First-principles data

| Compound | Space group | Case | Method | Remark | Result |
|---|---|---|---|---|---|
| tetragonal RbFeF4 (rubidium iron tetrafluoride) | P4/mbm | - | r2SCAN+U | has imaginary modes; without LO-TO splitting | highest phonon wavenumber at q = 0 (without LO–TO splitting) 600 1/cm |
| zircon-type thulium orthovanadate | - | holes | r2SCAN+SOC | - | maximum S²σ/τ at 300 K 13 ×10¹⁰ W/(m K² s); maximum S²σ/τ at 600 K 36 ×10¹⁰ W/(m K² s); maximum S²σ/τ at 900 K 51 ×10¹⁰ W/(m K² s) |
| cubic Ca1 H6 Ir1 Na1 | F-43m | - | r2SCAN | - | largest linear electro-optic coefficient 3.80 pm/V; maximum n³r 26.6 pm/V; max. EO figure of merit n³r/εr (εr parallel to the field) 3.26 pm/V; refractive index n 1.913 |
| tetragonal As1 Cd1 K1 | P4/nmm | - | r2SCAN+rVV10 | - | root-mean-square displacement of potassium along the c axis at 298 K 0.135 Å; rms thermal displacement of K atoms normal to the c axis at 298 K 0.139 Å; root-mean-square displacement of cadmium along the c axis at 298 K 0.129 Å; rms thermal displacement of Cd atoms normal to the c axis at 298 K 0.113 Å; root-mean-square displacement of arsenic along the c axis at 298 K 0.114 Å; rms thermal displacement of As atoms normal to the c axis at 298 K 0.109 Å |
| hexagonal Mn1 Mo1 Se4 | P-6m2 | T/K = 600 | r2SCAN+rVV10 | - | median vg (heat carriers, lowest-κ direction) 1.3 km/s; median phonon lifetime (heat-carrying modes, minimum-κ direction) 64 ps |
| tetragonal F1 Ge4 Na5 O16 Pr4 | I-4 | - | HSE06 | - | high-frequency relative permittivity 3.06; refractive index n 1.75; birefringence 0.022; R (below Eg) 0.074; αel 40.8 Å³ per formula unit |
| triclinic Ag3 F8 In1 | P1 | - | PBEsol+U | signs depend on the cell's orientation | piezoelectric constant e31 0.03 C m⁻²; piezoelectric constant e32 0.02 C m⁻²; piezoelectric constant e33 0.11 C m⁻²; piezoelectric constant e34 0.01 C m⁻²; piezoelectric constant e35 0.01 C m⁻²; piezoelectric constant e36 -0.02 C m⁻² |
| orthorhombic LiMnF4·H2O | Pnma | - | r2SCAN+U and HSE06 | - | frequency of the strongest IR mode 3721 1/cm; integrated intensity of the strongest infrared absorption band 943 km/mol; combined IR intensity of all vibrational modes 3965 km/mol; highest longitudinal-optic (LO) polar mode frequency 3752 1/cm |
| monoclinic Ba2 Se4 Sn1 Sr1 | P2/m | - | r2SCAN and r2SCAN+rVV10 | has imaginary modes | high-frequency relative permittivity 6.43; refractive index n 2.54; birefringence 0.094; R (below Eg) 0.189; αel 39.8 Å³ per formula unit; highest longitudinal-optic (LO) polar mode frequency 185 1/cm |
| orthorhombic Ga2 Rh2 Sr1 | Fddd | - | HSE06+SOC | - | thermoelectric power of the undoped crystal parallel to the a axis at 300 K -32 μV K⁻¹; thermoelectric power of the undoped crystal parallel to the a axis at 600 K 87 μV K⁻¹; thermoelectric power of the undoped crystal parallel to the a axis at 900 K 78 μV K⁻¹; undoped b-axis Seebeck coefficient at 300 K -82 μV K⁻¹; undoped b-axis Seebeck coefficient at 600 K -41 μV K⁻¹; undoped b-axis Seebeck coefficient at 900 K -5 μV K⁻¹ |
| tetragonal Bi2 Ca2 Cs1 Rb1 | P4mm | T/K = 600 | r2SCAN+rVV10 | - | median phonon MFP for thermal transport 7.6 nm; v_median of heat-carrying phonons 1.5 km/s; thermal-conductivity-weighted median phonon lifetime 5.2 ps |
| triclinic Ba1 Ca1 O4 | P-1 | negative charge carriers (e⁻) | r2SCAN+SOC | - | S at carrier concentration 1e+18 cm⁻³ and T = 600 K -582 μV K⁻¹; S at carrier concentration 1e+19 cm⁻³ and T = 600 K -385 μV K⁻¹; S at carrier concentration 1e+20 cm⁻³ and T = 600 K -200 μV K⁻¹; S at carrier concentration 1e+21 cm⁻³ and T = 600 K -70 μV K⁻¹ |